Simulation summary

When a C atom (in C4O4W; bonded to O and W; one of 4 alike) of the adsorbed product of the step W(CO)5* → W(CO)4* + CO* (earlier: W(CO)6 dissociates at its bond to CO) on adsorbate-free Pt (111) facet (areal coverage of 0.94 per square nanometer) is calculated with r2SCAN ΔSCF on r2SCAN+rVV10 geometries (remark: its lab check passed, but had no case like this; the program warned about the relaxation's electronic state; the product may have lower forms), the C 1s BE (vs. EF, one-point calibration to experiment) is 285.32 eV. We ran r2SCAN on an O atom (bonded to 1 In and 3 Zn; 3.62 Å from the defect) at an O vacancy holding one H (charge -1; as H on metal; the missing O was bonded to 2 In and 2 Zn; nearest metals In at 1.9 Å, Zn at 2.1 Å, Zn at 2.1 Å, In at 2.2 Å and Zn at 3.5 Å) in amorphous In-Zn oxide (In:Zn = 1:2) (remark: such values missed their lab check; a learned potential made the glass; it may ionize in a larger cell; metals trap two of the electrons, and in HSE06 such forms are almost never as stable as charge +1) and found that its nuclear quadrupole coupling constant C_Q of ¹⁷O is 2.54 MHz and its electric field gradient asymmetry parameter is 0.20. We ran HSE06 on r2SCAN geometries on a Zn atom (bonded to 5 O; 2.42 Å from the defect) at an O vacancy (charge +2; the missing O was bonded to 1 In, 1 Ga and 2 Zn; nearest metals Zn at 2.2 Å, Zn at 2.4 Å, Ga at 2.5 Å, In at 2.6 Å and Ga at 3.5 Å) in InGaZnO4 in the amorphous phase (remark: such values missed their lab check; a learned potential made the glass; the sign means little, as η is near 1) and found that its zinc-67 quadrupolar coupling C_Q is 12.3 MHz. We ran RPBE//rev-vdW-DF2 on the reaction WCl5(g) + 5 HI(g) → W(s) + 5/2 I2(g) + 5 HCl(g) (remark: this method missed its lab check, putting depositions too far uphill) and found that its reaction energy (electronic) is 0.72 eV, its Gibbs free energy change at 200 °C for gaseous reactants and products each at 1 bar is 0.02 eV, its Gibbs free energy change at 300 °C for gaseous reactants and products each at 1 bar is -0.15 eV and its Gibbs free energy change at 400 °C for gaseous reactants and products each at 1 bar is -0.31 eV. We ran PBEsol ΔSCF on r2SCAN+rVV10 geometries on a surface Zr atom (bonded to 7 O, and to O of the adsorbate; 1.7 Å below the adsorbate-free surface's top heavy atom) beside intact adsorbed Si(nPr)(OMe)3 on monoclinic ZrO2(-111) hydroxylated to 4.5 bridged OH groups/nm² (areal coverage of 0.75 per square nanometer) (remark: its lab check passed, but had no case like this; a bond of the surface opens; less sure for a transition metal in a compound) and found that its ΔBE(Zr 3d5/2) vs. the substrate peak is 0.30 eV. When gas-phase ligand exchange between RuCl4 and SiH(CH3)3 to form RuHCl3 and SiCl(CH3)3 is calculated with PW6B95-D3(BJ)//ωB97X-D3(BJ) (remark: not checked against measurements; a ground state's spin is unsure), the enthalpy of the singlet transition state relative to the separated reactants at 298 K is 25.9 kJ/mol. When a nearest-neighbor Si_{In}–V_{P} pair in zinc-blende indium(III) phosphide (F-43m, no. 216) (charge +1, Cs symmetry, local vibrational mode: the highest of 5) is calculated with RPBE at r2SCAN's lattice, the harmonic vibrational frequency (64-site supercell, single k-point) is 430 cm-1. When ruthenium monosilicide (RuSi) (Pm-3m, no. 221) (under [111] uniaxial compressive stress) is calculated with r2SCAN, the interatomic distance of the most elongated Ru-Si neighbor pair at 0% strain in compression is 2.523 Å, the interatomic distance of the most elongated Ru-Si neighbor pair at 0.8% strain in compression is 2.528 Å, the interatomic distance of the most elongated Ru-Si neighbor pair at 2% strain in compression is 2.535 Å, the interatomic distance of the most elongated Ru-Si neighbor pair at 4% strain in compression is 2.547 Å, the interatomic distance of the most elongated Ru-Si neighbor pair at 6% strain in compression is 2.559 Å and the interatomic distance of the most elongated Ru-Si neighbor pair at 8% strain in compression is 2.570 Å. When Ti on Hf's site in HfZrO4 (Pc) (net spin 2 μB at charge +2 and 1 μB at charge +1) is calculated with DD-r2SCAN + one-dimensional multiphonon theory with HSE06 coupling (remark: the same atoms are lower as another defect; the host also self-traps holes; from an extrapolated curve; such values missed their lab check badly, and real capture can be far faster), the direct multiphonon hole capture cross-section at 300 K, charge state +1 is 1.3e-16 cm². We ran r2SCAN+rVV10//rev-vdW-DF2 on cyclo[CCHCHCH(O)CHCH]_ads → cyclo[CCCHCH(O)CHCH]_ads + H_ads at the iridium (100) surface (remark: not checked against measurements) and found that its reaction energy relative to isolated adsorbed species, without coadsorbate interactions is -0.04 eV. We ran RPBE//r2SCAN+rVV10 on the reaction Cr(CO)6 → Cr(CO)5* + CO (neutral ligand's displacement) on hydroxylated monoclinic HfO2(-111), with 2.3 terminal OH and 2.3 bridging OH per nm² (1.31 nm² cell) (remark: not checked against measurements; a more strongly bound state lies off this path; the barrier may be largely the molecule's release from another site) and found that its activation barrier relative to the adsorbed state is 1.56 eV and its overall reaction barrier, maximum energy rise from any state to a subsequent state, including product desorption is 2.06 eV. We ran DD-PBE0 on one Cl atom replacing one O atom in amorphous In-Ga oxide (In:Ga atomic ratio 2:1) (site: O, original coordination: 2 Ga (1.87, 1.89 Å) + 2 In (2.41, 2.47 Å), Fermi level: CBM, reference states: ½Cl2 and ½O2) (remark: a learned potential made the glass; not checked against measurements; one site in one model; includes a lasting rearrangement of the glass) and found that its charged-state formation energy (q = +1) is 2.22 eV. We ran rev-vdW-DF2//r2SCAN+rVV10 on the reaction In(N2H4)2* + 3 F* → In vacancy + InF3(N2H4)2(g) at a top In atom (originally bonded to 3 O and 3 F) on fluorinated (111) surface of cubic bixbyite In2O3, 3.4 F atoms/nm² (1.78 nm² supercell) (remark: not checked against measurements; a state may be metastable) and found that its energy cost of releasing the etch product from the surface into the gas phase is 3.32 eV. When an In atom (bonded to 4 O; to 5 O without the defect; 2.53 Å from the defect) at an O vacancy (charge 0; the missing O was bonded to 2 In and 1 Ga; nearest metals In at 1.8 Å, Ga at 1.8 Å, In at 2.5 Å, Ga at 3.6 Å and Ga at 3.6 Å) in amorphous indium gallium oxide with an atomic In:Ga ratio of 1:2 is calculated with r2SCAN (remark: not checked against measurements; a learned potential made the glass; with the core hole its sign may differ), the In 1s binding energy shift in the initial-state approximation, relative to the In mean in the pristine film is 0.24 eV and the change in the atom's initial-state In 1s binding energy on introducing the defect is 0.45 eV. When interstitial O near the interface of Al2O3 on cation-terminated In0.5Ga0.5As(001) (3.0 Å into the In0.5Ga0.5As from interface 2, the lower cation-terminated (001) face of In0.5Ga0.5As against Al2O3, bonded to 1 As + 1 Ga at charge 0, bonded to 2 Al + 1 Ga at charge -2) is calculated with HSE06 (remark: one site in one model; its depth differs with its charge), the net spin magnetic moment in charge state -2 is 0.00 Bohr magnetons, the length of the shortest bond formed by the O atom, with Al, charge state -2 is 1.834 Å and the q_IAO(O), charge state -2 is -0.87 e. We ran RPBE//rev-vdW-DF2 on Rh(CH2CHCH2)3 adsorbed on the Rh(111) surface precovered with 3.8 × 10^14 N atoms/cm² (supercell area of 1.57 nm²) (remark: the same calculation in rev-vdW-DF2 missed its lab check on clean surfaces) and found that its adsorption energy (negative values indicate binding) is 0.09 eV.